Compound	Space group	Theory	Theoretical E_g (direct) [eV]
SrGeP2Se6	P21	DFT-HSE06	2.85
Cs2LiTl2Cl5	I-4m2	DFT-HSE06	4.85